First-principles data

Q: What does rev-vdW-DF2 give for monoclinic W<sub>3</sub>MoS<sub>5</sub>Se<sub>3</sub> (Pm) (at a pressure of 8 GPa)?
A: The longest W bond length in the first coordination shell is 2.515 angstrom and the volumetric change is -10.46 %.